At the r2SCAN+rVV10 level, a surface O atom (bonded to H and 2 Zn; donating an H bond to O; 0.2 Å above the adsorbate-free surface's top heavy atom; one of 2 alike) beside the adsorbed product of the step OH* + MeSO3H → O3SMe* + H2O on hydroxyl-terminated wurtzite ZnO(0001) with bridging OH at a surface density of 5.6 nm⁻² (coverage 0.92 per nm²) (remark: the slab has an unscreened polarization field; the product may have lower forms) shows a bond length O-H of 0.96 Å, a shortest bond length O-Zn of 1.99 Å, a longest bond length O-Zn of 2.10 Å and a hydrogen-bond length from H to its acceptor (donated to O) of 2.01 Å.